We ran HSE06 ΔSCF on r2SCAN+rVV10 geometries on a surface Al atom (bonded to 3 N, and to I of the adsorbate; 0.1 Å below the adsorbate-free surface's top heavy atom) beside reacted SiH2I2 (split into H2ISi (on Al and N) and I (on Al)) on bare AlN (10-10) substrate (coverage 1.08 per nm²) (remark: its lab check passed, but had no case like this; its calibration, in a metal, may not carry over; other products may be lower) and found that its E_B(Al 2p3/2) (adsorbate-free surface E_vac = 0, calibrated to one experimental line) is 77.71 eV.
When a surface Al atom (bonded to 2 F and 2 O, and to N of the adsorbate; 0.8 Å below the adsorbate-free surface's top heavy atom) beside intact adsorbed SiMe2(NMe2)2 on Al2O3 (amorphous, 7.2 surface F per nm²) (coverage 0.90 per nm²) is calculated with r2SCAN ΔSCF on r2SCAN+rVV10 geometries (remark: its lab check passed, but had no case like this; one small patch, and a learned potential made the glass; the surface is metastable, as it has a lower form; its calibration, in a metal, may not carry over), the E_B(Al 2p3/2) (adsorbate-free surface E_vac = 0, calibrated to one experimental line) is 81.24 eV.
When a surface Al atom (bonded to 6 Al, and to Cl and Ta of the adsorbate; 0.4 Å above the adsorbate-free surface's top heavy atom) beside intact adsorbed TaCl5 on pristine Al(111) (coverage 0.91 per nm²) is calculated with RPBE ΔSCF on r2SCAN+rVV10 geometries (remark: its lab check passed, but had no case like this), the binding energy of the Al 2p3/2 photoemission line (zero at the Fermi level, calibrated using one measured line) is 73.17 eV and the Al 2p3/2 binding energy shift relative to the substrate peak is 0.53 eV.